First-principles data

compound & symmetry & system & theory & electron effective mass m* [m0] \\
\hline
AlGaN$_2$ & No. 187 & 3/3 superlattice & PBE & 0.26 \\